Simulation summary

1. rutile SnO2 (space group P42/mnm): an optimally tuned hybrid (PBE-based) tuned share of exact exchange at short range 25.4 %, spread of the Wannier function that it's tuned on 0.87 Å²